Compound; Space group; Case; Method; Remark; ΔE_sub [eV]
tetragonal AgCu2Ga2; P4/mbm, tetragonal; substitutional Zn impurity at the Cu site, substituted fraction x = 1/12; vdW-DF-cx; doubtful: it includes the strain energy of another functional's geometry; 0.45